Computed values

* Sn2GeS2Se4, As substituting for Se (site 1 of 4) in a sheet, 12.5% As: GGA-PBE (remark: doubtful) calculated widest gap near the Fermi level 0.230 eV